formula, symmetry, system, theory, remark, result
(100)-oriented HfF4 surface, -, "ligand transfer F* + SiCl3(CH3) → Cl* + SiFCl2(CH3), which hands Cl to a top Hf atom (originally bonded to 6 F), lateral cell area of 1.52 nm²", r²SCAN+rVV10, not checked against measurements, energy of the deepest minimum found relative to the separated reactants -1.25 eV; E(separated products) − E(most strongly bound state found) 0.97 eV
"N_2O≡Si• dangling bond with added Cl, near the Si2N2O/Si(001) interface", -, 3.5 Å into the a-Si2N2O from interface 1, HISS, "one site in one model; the site was built around H, so may be tight; a lower structure may be missing; not checked against measurements", "binding energy Eb referenced to an isolated Cl atom, positive for a bound state, with the defect charge unchanged at 0 3.62 eV; binding energy referenced to a single Cl atom in vacuum (p-type limit with EF at the Si VBM, positive for exothermic binding) 3.62 eV; chlorine binding energy referenced to the free atom for a Fermi level in the middle of the silicon band gap (positive when bound) 3.62 eV; chlorine binding energy referenced to the free atom for a Fermi level at the silicon conduction band edge (positive when bound) 3.62 eV"
amorphous In-Ga mixed oxide with a molar In-to-Ga ratio of 2:1, -, "In atom (bonded to 5 O at 2.04 to 2.31 Å), no defects, quench #3", LAK on r²SCAN geometries, "such values missed their lab check, which had only other elements; a learned potential made the glass", quadrupole coupling constant C_Q of ¹¹⁵In 176 MHz
Cl_O in amorphous In-Ga oxide (In:Ga = 1:1), -, mean across sites, HISS + transition-state theory with r²SCAN prefactors, a learned potential made the glass; not checked against measurements; a lower hop is often missed; one hop doesn't show how mobile it is, "log10 of the lowest-barrier Cl jump rate, s⁻¹, charge state +1, T = 100 °C -15.8; log10 of the lowest-barrier Cl jump rate, s⁻¹, charge state +1, T = 250 °C -7.6; log10 of the lowest-barrier Cl jump rate, s⁻¹, charge state +1, T = 400 °C -3.0"
added nitrogen atom in amorphous Ta50N32O18, -, "not ZPE-corrected, mean across cells", PBEsol on rescaled r²SCAN geometries, "not checked against measurements; a cell of the glass isn't fully settled; the settled glass's own saddles weren't calculated, which makes the barrier unsure; an unconverged hop may be higher; exchange with the host's own atoms wasn't searched, and may be easier; for H in metallic glasses such barriers are mostly above the measured ones; a learned potential made the glass", per-atom permeation barrier relative to gaseous N2 0.12 eV
MoCl on Si-terminated Mo3Si(110) with 5.9 O atoms per nm² preadsorbed, -, simulation cell of 1.35 nm² in the surface plane, rev-vdW-DF2, this method missed its lab check on clean surfaces, "E_f [reference phases: Mo(s), HCl(g), H2(g)] -0.95 eV; change in adsorbate binding energy from the clean surface (positive = weakened, negative = strengthened) -0.16 eV"
ZnInGaO4, R3m, "Cr on Zn's site, ordered model, charge +2, 2 unpaired electrons, no free-carrier scattering, 1e20 defects/cm³", HSE06 (partly with r²SCAN force constants) + T-matrix and Boltzmann transport, "the same calculation in r2SCAN missed its lab check on dopants that give free carriers; leaves out scattering by the defect's spin or reorientation; the real, disordered material conducts heat much less well", mean phonon-defect scattering rate τ⁻¹ at 1.5 THz from the mass perturbation VM alone 0.021 ns⁻¹
wurtzite aluminium nitride, P6_3mc, "Mo atom occupying an Al lattice site, μ_tot(q = 0) = 3 μB, μ_tot(q = -1) = 4 μB, q = 0 in a metastable atomic configuration", DD-r²SCAN, -, ΔQ (0/-1) 1.65 amu^½ Å; largest single-atom relaxation between charge states 0 and -1 0.14 angstrom
reaction Al(iPr-amd)I* → AlI* + iPr-amd* on Al-terminated NiAl(100), -, "iPr-amd: N,N'-diisopropylacetamidinate", harmonic transition-state theory on rev-vdW-DF2, this method missed its lab check on barriers; DFT didn't follow the whole path, "log10 of the rate constant of the forward reaction in s⁻¹ at 200 °C 3.3; log10 of the rate constant of the forward reaction in s⁻¹ at 300 °C 5.0; log10 of the rate constant of the forward reaction in s⁻¹ at 400 °C 6.2; log10(k_rev/s⁻¹) at 300 °C, per site at unit coverages 0.1"
HfF4(100) slab with one more HfF4 unit, -, "reaction Hf(Me2amd)* + F* + H(Me2amd)(g) → Hf(Me2amd)2* + HF(g) (Me2amd = N,N'-dimethylacetamidinate) at the added Hf atom (originally bonded to 6 F), lateral cell area of 1.52 nm²", RPBE//r²SCAN+rVV10, not checked against measurements, ligand-uptake reaction energy 0.71 eV
thermal ALD MoSi2 from Mo(C6H6)2 + Si2Cl6 + H2 (in that order) on Mo/Si-terminated tetragonal MoSi2(110), -, "doses: 10 Pa for 2 s then 100 Pa for 10 s then 100 Pa for 10 s, with 5 s purges", a mean-field microkinetic model on rev-vdW-DF2 (worse than guessing on published processes), "this model missed its lab check; the model has no sink for the precursor's carbon, so any that stays limits growth; some by-products' volatility is assumed; no growth of MoSi2; that may be false, as this functional puts deposition too far uphill; the lack of growth may be false, as a ligand can't leave in the model", net Mo gain per ALD cycle at a substrate temperature of 100 °C 0.00 atoms/nm²; net Si gain per ALD cycle at a substrate temperature of 100 °C 0.00 atoms/nm²
reaction 1/3 [CuI]3(g) + SiH(CH3)3(g) → Cu(s) + SiI(CH3)3(g) + 1/2 H2(g), -, -, RPBE//rev-vdW-DF2, "this method missed its lab check, putting depositions too far uphill", ΔEel for the reaction -0.42 eV; Gibbs free energy of reaction at 200 °C and 1 bar partial pressure of each gas -0.40 eV; Gibbs free energy of reaction at 300 °C and 1 bar partial pressure of each gas -0.39 eV; Gibbs free energy of reaction at 400 °C and 1 bar partial pressure of each gas -0.39 eV
"α-quartz SiO2(0001), geminal silanol density 9.7 nm⁻², loaded with 2.8 nm⁻² HCl", -, "one impact of a neutral 25 eV Ar atom, θi = 0°, aimed at a spot 0.1 Å from the highest-lying Si atom, trajectory line 1.83 Å from H lying 1.2 Å above the top and 1.46 Å from H lying 0.7 Å above the top, T = 0 K, depth counted down from the host's highest atom, negative above it", r²SCAN molecular dynamics, "the total energy wasn't well conserved; one trajectory, not a mean", instantaneous projectile kinetic energy (t = 38.7 fs) 14.06 eV; instantaneous projectile kinetic energy (t = 48.8 fs) 3.82 eV; instantaneous projectile kinetic energy (t = 72.2 fs) 1.10 eV; instantaneous projectile kinetic energy (t = 123.5 fs) 1.21 eV; instantaneous projectile kinetic energy (t = 199.5 fs) 1.19 eV; instantaneous projectile kinetic energy (t = 250.7 fs) 1.20 eV
Si vacancy with added H near the interface of HfO2/SiO2 on Si(001), -, "d = 3.0 Å into Si, interface 1: upper Si(001)/SiO2", HISS, one site in one model; not checked against measurements, "binding energy Eb referenced to an isolated H atom, positive for a bound state, with the defect charge unchanged at -2 2.95 eV"
reaction SiI2OCH(CH2N(CH3)2)(CH3)* → dmap* + SiI2* on Ni/Si-terminated NiSi(010) (axes b < a < c), -, dmap: 1-dimethylamino-2-propoxide, rev-vdW-DF2, this method missed its lab check; the surface itself rearranges, reaction barrier measured from the adsorbed reactant 0.41 eV
bare hexagonal La2O3(0001), -, "ordered monolayer of the carboxylic acid C11H5F17O2 (R-COOH → RCOO* + H*, R = 1H,1H,2H,2H-perfluorodecyl, H* on a surface anion)", BEEF-vdW on rev-vdW-DF2 geometries, "this kind of calculation missed its lab check; at one density or more, includes a rearrangement of the surface", "surface density that minimises the energy per adsorbed molecule (2.49, 2.99 and 3.74 compared) 3.74 molecules/nm²"
reaction of H2O2 with Ge(OH)(GeH3)2(OGeH3) in water to give Ge(OH)(OOH)(GeH3)2 and GeH3(OH), -, "in pure water, 1 M undissociated molecules, continuum solvation only", r²SCAN-D4/SMD//B3LYP-D4, checked against only a few measurements, reaction free energy at 25 °C -2.4 kJ/mol
Al3Ir, P6_3/mmc, "free-standing (10-10) nanofilm (thickness 1.2 nm), 10 atomic layers, Al-terminated on both sides, T = 300 K, transport along [1-210]", RPBE on rescaled r²SCAN geometries, not checked against measurements; partly reconstructed from the ideal cut, conductance per unit width in the ballistic limit (Fermi energy shifted by -0.2 eV) 5.42 G₀/nm; conductance per unit width in the ballistic limit (Fermi energy shifted by -0.1 eV) 5.47 G₀/nm; conductance per unit width in the ballistic limit (Fermi energy shifted by +0.1 eV) 5.74 G₀/nm; conductance per unit width in the ballistic limit (Fermi energy shifted by +0.2 eV) 5.39 G₀/nm
HfS2 (P-3m1) with N on 2.08% of the S sites (6.2×10²⁰ cm⁻³), -, "bulk layered crystal, periodic array of neutral dopants, at the undoped r2SCAN+rVV10 lattice, no spin-orbit coupling", LAK on r²SCAN+rVV10 geometries, not checked against measurements, energy difference between the valence band edge and the Fermi level (Ev − EF) 0.118 eV; E_CBM − EF 1.825 eV
the reaction Ta(NH3)Cp(CO)2* → Ta(NH2)Cp(CO)2* + H* on N-terminated ε-TaN(10-11), -, -, RPBE//rev-vdW-DF2, this method puts whole depositions too far uphill; a bond is so stretched that an adsorbate may be little more than its pieces; a pose with a barely broken bond is lower, ΔE of reaction with adsorbates at infinite separation -1.22 eV
amorphous In-Zn mixed oxide with a molar In-to-Zn ratio of 1:5, -, "O atom (bonded to 2 In and 2 Zn; 3.08 Å from the defect) at an O vacancy holding one H (charge +1; as H on metal; the missing O was bonded to 2 In and 2 Zn; nearest metals Zn at 2.0 Å, In at 2.2 Å, Zn at 2.3 Å, In at 2.4 Å and In at 2.8 Å)", LAK on r²SCAN geometries, such values missed their lab check; a learned potential made the glass, oxygen-17 quadrupolar coupling C_Q 2.78 MHz
gas-phase dissociative electron attachment e⁻ + HfCl3(hmds) → HfCl2(hmds) + Cl⁻, -, hmds: bis(trimethylsilyl)amido, B2GP-PLYP-D3(BJ)//ωB97X-D3(BJ), not checked against measurements, thermodynamic energy threshold E_thr at 0 K 1.80 eV
Mn solute at the fcc Rh Σ3 (112)[1-10] STGB, -, "on Rh sites, solute coverage 1.41 atoms/nm²", PBEsol + Landauer transport, the same calculation in r2SCAN missed its lab check on pure metals' clean boundaries; the solute hardly binds there; the solute's site lies off the boundary plane; what a magnetic solute adds depends strongly on the functional; may not be converged, spin-up channel area-specific resistance 0.801 fΩ m²; RA of the spin-down channel alone 0.902 fΩ m²
Al(Me-amd)Cl adsorbed on Al-terminated Ni2Al3(10-11), -, "Me-amd: N,N'-dimethylacetamidinate", rev-vdW-DF2, -, d_min(Al_ads-Al_surf) 2.52 angstrom; smallest bond length between N of the adsorbate and Al of the surface 2.00 angstrom; smallest bond length between C of the adsorbate and Al of the surface 2.05 angstrom; d(Al–N) in the adsorbate 1.95 angstrom; largest C-N bond length inside the adsorbate 1.55 angstrom; d(Al–C) in the adsorbate 2.50 angstrom